DFT results

the gas-phase dissociation FeH(CO)2⁻ → FeH(CO)⁻ + CO
functional: ωB97M-V//ωB97X-D3(BJ)
remark: not checked against measurements; unsure, as CCSD(T) disagrees; spin-contaminated
ΔE of dissociation at 0 K: 1.30 eV

clean (001) face of TiSi2 in the C54 structure, surface Ti atom (bonded to 8 Si, and to C of the adsorbate; level with the adsorbate-free surface's top heavy atom; one of 2 alike) beside intact adsorbed C2H4, coverage 0.64 per nm²
functional: RPBE ΔSCF on r2SCAN+rVV10 geometries
remark: its lab check passed, but had no case like this; the thin slab distorts; the surface is metastable, as it has a lower form; its calibration, in a metal, may not carry over
Ti 2p3/2 binding energy (referenced to the Fermi level, calibrated to one measured line): 453.75 eV

H-transfer step from adsorbed CH3CHCHCH2 to the Ru(10-11) surface, CH3CHCHCH2* → CH2CHCHCH2* + H*
functional: harmonic transition-state theory on RPBE//rev-vdW-DF2
200 °C forward rate constant, log10(k/s⁻¹): 9.3
300 °C forward rate constant, log10(k/s⁻¹): 9.9
400 °C forward rate constant, log10(k/s⁻¹): 10.4
common logarithm of the rate constant of the back reaction in s⁻¹ per site, at 300 °C and unit coverages: 6.9

ZnO, Mg at the Zn position, neutral, 1e20 defects/cm³
functional: r2SCAN + T-matrix and Boltzmann transport
remark: this method missed its lab check
mean defect-induced phonon scattering rate at 1.5 THz: 0.44 ns⁻¹
mean defect-induced phonon scattering rate at 2 THz: 1.3 ns⁻¹
mean defect-induced phonon scattering rate at 3 THz: 12 ns⁻¹
mean defect-induced phonon scattering rate at 4 THz: 29 ns⁻¹

Heusler Ni2NbSn, r2SCAN structure
functional: r2SCAN + Boltzmann transport with a constant relaxation time
remark: this method missed its lab check on Hall coefficients for a constant mean free path; the lattice has imaginary phonons at 295 K in one or more functionals
ordinary Hall coefficient for ωcτ ≪ 1 at 295 K (RH < 0 for electrons): -2.86 ×10⁻¹⁰ m³/C

Ni (space group Fm-3m), H migration by the interstitial mechanism, ferromagnetic, at the highest saddle for diffusion in three dimensions, H next to 3 Ni
functional: RPBE
shortest H-Ni interatomic distance: 1.57 angstrom
distance from H to the nearest ideal Ni lattice site: 1.45 angstrom
H jump distance: 1.54 angstrom

amorphous In-Ga-Zn-O (In:Ga:Zn = 2:1:3), O atom (bonded to 1 In, 1 Ga and 2 Zn; 3.18 Å from the defect) at an O vacancy holding one H (charge -1; as H on metal; the missing O was bonded to 2 In and 1 Zn; nearest metals Zn at 1.8 Å, In at 2.1 Å, In at 2.3 Å, In at 3.3 Å and In at 3.4 Å)
functional: r2SCAN meta-GGA
remark: such values missed their lab check; a learned potential made the glass; metals trap two of the electrons, and in HSE06 such forms are almost never as stable as charge +1; includes a lasting rearrangement of the glass
¹⁷O quadrupole coupling C_Q (eQV_zz/h): -1.58 MHz
asymmetry parameter η of the electric field gradient tensor: 0.28

ZnInGaO4 (space group R3m), Ti at the Ga position, ordered model, charge +1, no free-carrier scattering, 1e20 defects/cm³, averaged over directions
functional: HSE06 (partly with r2SCAN force constants) + T-matrix and Boltzmann transport
remark: the same calculation in r2SCAN missed its lab check on dopants that give free carriers; the defect's scattering is probably a little low; the real, disordered material conducts heat much less well; probably a little high, from the phonon mesh
lattice thermal conductivity suppression (1 − κL/κL,0) at 300 K: 2.9 %
additional thermal resistivity at 300 K: 1.2 m K/kW

B-doped wurtzite Al0.75Sc0.25N with B on 8.33% of cation sites, (0001) film at -2% biaxial strain, one quasi-random Al32Sc12B4N48 cell, uniform polarization reversal through the layered hexagonal structure
functional: r2SCAN meta-GGA
remark: not checked against measurements
energy barrier to polarisation reversal, ΔEb: 304.6 meV per formula unit
total energy change on polarization reversal with the dopant configuration frozen: 2.2 meV per formula unit

clean Cu(111) surface, surface Cu atom (bonded to 9 Cu, and to Mo of the adsorbate; 0.1 Å below the adsorbate-free surface's top heavy atom; one of 2 alike) beside the adsorbed product of the step MoO2Cl* → MoO2* + Cl* (earlier: MoO2Cl2 dissociates at its bond to Cl), coverage 1.14 per nm²
functional: r2SCAN on r2SCAN+rVV10 geometries
remark: the product may have lower forms
ground-state partial charge on Cu from Bader analysis: -0.19 e
Q_Bader of Cu (final state, incl. core-hole charge): 0.29 e

beta-Si3N4 (space group P63/m), Ge–vacancy defect pair (Ge_Si–v_N), charge 0, spin 1/2, on the N site with 3 Si at a mean 1.73 Å, about Cs symmetry, nucleus: N with 3 Si at 1.73 to 1.75 Å, 3.69 Å from the atom with the most spin, mean of 2 alike
functional: HSE06 hybrid DFT
nitrogen-14 hyperfine interaction tensor eigenvalue closest to zero: 7.33 MHz
principal component of A(¹⁴N) with the second-largest magnitude: 7.45 MHz
A(¹⁴N) principal value (largest in magnitude): 10.1 MHz
core contribution to A_iso(¹⁴N): -0.57 MHz

polar tetragonal (P4mm) PbTiO3(001) slab between the (001) faces of two short-circuited platinum electrodes, 17 cation planes thick, ending in TiO2, fcc Pt strained to fit the film, abrupt single-domain model, planes counted from the interface that the polarization points away from
functional: r2SCAN+rVV10
remark: not checked against measurements
N(EF) in cation plane 1: 0.054 per eV per cation
N(EF) in cation plane 2: 0.0044 per eV per cation
N(EF) in cation plane 3: 0.0018 per eV per cation
N(EF) in cation plane 4: 8.4e-05 per eV per cation
N(EF) in cation plane 5: 4.2e-05 per eV per cation
N(EF) in cation plane 6: 3.4e-06 per eV per cation

Ga vacancy near the pseudomorphic Al0.5Ga0.5N/GaN(0001) interface, 6.0 Å into the Al0.5Ga0.5N from interface 2, the N face, (000-1), of GaN against Al0.5Ga0.5N, at a site bonded to 4 N
functional: HSE06 hybrid DFT
remark: one site in one model; this method missed its lab check
a_iso (14N, atom with the most spin, q = -2): 31.7 MHz

dried amorphous SiO2 surface with strained, exposed Si and a free OH density of 1.4 nm⁻², C atom (bonded to 2 H and 2 C; the lower in binding energy of 2 such) of intact adsorbed BuSH, coverage 0.69 per nm²
functional: HSE06 ΔSCF on r2SCAN+rVV10 geometries
remark: its lab check passed, but had no case like this; one small patch, and a learned potential made the glass; the surface is metastable, as it has a lower form
C 1s binding energy (referenced to the vacuum level of the adsorbate-free surface, calibrated to one measured line): 290.76 eV

Si–H bond scission in SiH* to give Si* and H* on Co/Si-terminated CoSi(100)
functional: harmonic transition-state theory on r2SCAN+rVV10//rev-vdW-DF2
remark: the same calculation in rev-vdW-DF2 missed its lab check on barriers; the slab's lower magnetic state isn't used
200 °C forward rate constant, log10(k/s⁻¹): 13.0
300 °C forward rate constant, log10(k/s⁻¹): 13.1
400 °C forward rate constant, log10(k/s⁻¹): 13.1
common logarithm of the rate constant of the back reaction in s⁻¹ per site, at 300 °C and unit coverages: 13.0

the reaction SiCl3I* → SiCl3* + I* on Si-terminated hexagonal MoSi2(10-11)
functional: optB88-vdW//rev-vdW-DF2
remark: the same calculation in rev-vdW-DF2 missed its lab check
activation energy from the adsorbed reactant: 0.35 eV
saddle-point energy with respect to the gaseous reactant: -0.30 eV

beta-Ga2O3 (C2/m) containing 3.2×10²¹ zirconium atoms per cubic centimeter in place of 8.33% of its gallium atoms, periodic array of neutral dopants, site beside 6 O, at the undoped r2SCAN lattice, no spin-orbit coupling
functional: LAK on r2SCAN geometries
remark: not checked against measurements
spectral weight of the unfolded band at the Fermi surface: 52 %
Zr contribution to the band at the Fermi level: 29 %
fraction of the band on the replaced host atom prior to doping, at the Fermi surface: 4.0 %

adsorbed Au atom on suspended monolayer SnS with the puckered, black-phosphorus-like structure
functional: HSE06 hybrid DFT
upper end of the range of stable charges: 1 e
smallest stable q (signed): -1 e

reaction Ir(MeCp)(chd)* → Ir(MeCp)* + chd* on Ir(111), chd: 1,3-cyclohexadiene
functional: harmonic transition-state theory on RPBE//rev-vdW-DF2
remark: the path may rise further; only an estimate, as no saddle converged; the reactant is unbound in this method, so this means little
200 °C forward rate constant, log10(k/s⁻¹): -2.6
300 °C forward rate constant, log10(k/s⁻¹): 0.3
400 °C forward rate constant, log10(k/s⁻¹): 2.3

gaseous c-C4F7, name: heptafluorocyclobutyl radical
functional: B2GP-PLYP-D3(BJ)//ωB97X-D3(BJ)
AIE: 10.17 eV
EA (adiabatic): 3.10 eV

YIrSn (space group Pnma), r2SCAN structure, axes b < a < c
functional: r2SCAN meta-GGA
ballistic conductance per unit area across the (001) plane: 0.292 ×10¹⁵ S/m²
ballistic conductance per unit area across the (100) plane: 0.488 ×10¹⁵ S/m²
ballistic conductance per unit area across the (010) plane: 0.442 ×10¹⁵ S/m²
ballistic conductance per unit area across the (110) plane: 0.480 ×10¹⁵ S/m²
ballistic conductance per unit area across the (101) plane: 0.445 ×10¹⁵ S/m²
ballistic conductance per unit area across the (011) plane: 0.414 ×10¹⁵ S/m²

amorphous In-Ga-Zn-O (In:Ga:Zn = 2:1:1), O atom (neighbours Zn at 1.97 Å (which has 4 O), In at 2.26 Å (5 O), In at 2.26 Å (4 O), In at 2.27 Å (6 O); 3.41 Å from the defect) at an O vacancy (charge +1; the missing O was bonded to 2 In and 1 Ga; nearest metals In at 1.9 Å, Ga at 2.2 Å, In at 2.2 Å, Zn at 3.8 Å and In at 3.9 Å)
functional: r2SCAN meta-GGA
remark: a learned potential made the glass; this form is never the stable one in HSE06
s contribution to the local spin moment in the PAW sphere: 0.003 electrons
p-orbital spin population in the atom's PAW sphere: 0.051 electrons

2H polytype of MoS2 (P63/mmc) with rhenium replacing 12.5% of the molybdenum (2.3×10²¹ dopant atoms per cm³), bulk layered crystal, periodic array of neutral dopants, at the undoped r2SCAN+rVV10 lattice, no spin-orbit coupling
functional: HSE06 on r2SCAN+rVV10 geometries
remark: this method missed its lab check
cc component of the optical mass tensor for undoped host bands rigidly filled to the same electron density: 1.24 m0
optical effective mass for E ⊥ c (pure host, rigid bands, equal electron count): 0.636 m0

zinc-blende BP
functional: HSE06 hybrid DFT
P–B interatomic distance (4 closest B neighbours): 1.96 angstrom
P–B bond-stretching stiffness for each of the 4 B atoms closest to P: 10.1 eV/Å²